GGA-PBEsol gives tetragonal Li2AgF6 (space group P42/mnm) (remark: doubtful) a density of states within about 0.4 eV of the Fermi level of 0.356 states/eV per atom.